When a (010)-oriented surface of Y6N5F [C2/m] (d_slab = 5.2 Å) is calculated with DFT-HSE06, the density of electronic states g(E) within roughly 0.2 eV on either side of the Fermi level is 0.474 states/eV per atom.

When a neutral S vacancy (next to 2 Sn and 1 Zr) in ZrSnS4 [C2/m] (36-atom cell, from the pure elements) is calculated with r2SCAN+D3(BJ), the energy of formation is 2.87 eV.

We ran DFT-PBEsol on a (001)-oriented surface of AgCuAu2Sn2 [Immm] (d_slab = 20.3 Å) and found that its E_surf is 0.79 J m⁻².

We ran rev-vdW-DF2 on a two-dimensional crystal of Nb2WMo2S10 and found that its E_vac − E_F is 6.11 eV.

We ran SG4 on Ca substituting for Y in YCu2Al3 [P6/mmm] (1 in 6) and found that its density of electronic states g(E) within roughly 0.4 eV on either side of the Fermi level is 0.273 states/eV per atom.

We ran DFT-PBEsol on substitutional zinc on the gallium site (Zn_Ga) (site 1 of 4) in In3Ga5P8 [Fmm2] (1 out of 10) and found that its substitution energy is 0.84 eV.

When V4Rh4Co [I4/mmm] is calculated with DFT-PBEsol, the density of electronic states g(E) within roughly 0.2 eV on either side of the Fermi level is 1.024 states/eV per atom, the VRH shear modulus G is 68.63 GPa, the E_VRH is 189.0 GPa, the elastic stiffness constant C11 is 299.0 GPa, the elastic stiffness constant C12 is 270.0 GPa and the elastic stiffness constant C13 is 210.3 GPa.

We ran DFT-r2SCAN on the (11-20) surface of Ti2FeCoSb2 [R3m] (8.2 Å film) (remark: doubtful) and found that its E_surf is 1.68 J m⁻².

We ran DFT-r2SCAN on a neutral calcium monovacancy (V_Ca) in CaZn [Cmcm] (24 atoms/cell) and found that its average outward displacement of the defect's nearest neighbors is 0.075 Å and its greatest distance moved by any host atom is 0.223 Å.

We ran r2SCAN+rVV10+SOC on a neutral yttrium monovacancy (V_Y) in YRh2Zn3 [P6/mmm] (36-atom simulation cell, with respect to the elemental phases) (remark: doubtful: it includes the strain energy of another functional's geometry) and found that its energy of formation is 4.31 eV.

When a (010)-oriented surface of SrZnSn2 [P2_1/m] (d_slab = 9.0 Å) is calculated with DFT-HSE06, the calculated E_gap is 0.00 eV.

We ran DFT-r2SCAN on a (10-11)-oriented surface of hexagonal TaB2 (d_slab = 8.3 Å) and found that its E_surf is 1.58 J m⁻².

When EuCd2Sb2 [P-3m1] is calculated with PET-OMat-S (machine-learned potential), the atomic volume is 30.4 Å3/atom.

When a (110)-oriented surface of ZrNb3C2N2 [P4/mmm] (d_slab = 4.5 Å) is calculated with DFT-PBEsol (remark: doubtful), the density of electronic states g(E) within roughly 0.2 eV on either side of the Fermi level is 0.539 states/eV per atom.

We ran TM on the (100) surface of Ta2InSe2S2 [Imm2] (5.1 Å film) and found that its density of electronic states g(E) within roughly 0.2 eV on either side of the Fermi level is 0.395 states/eV per atom.

We ran DFT-r2SCAN on MnAl [Pm-3m] and found that its total spin magnetic moment of the cell is 52.08 μB and its maximum atom-resolved spin moment is 3.379 μB. Experiment gives MnAl (τ, P4/mmm) an ordered moment of 1.94 μB (for Mn).